DFT results

MnWCoNi (space group Fmmm, #69) by PW91 (remark: doubtful: it includes the strain energy of another functional's geometry) => energy of mixing ΔE_mix (reference states: Mn2CoNi and W2CoNi, both in space group Pmmm) -40.69 meV/atom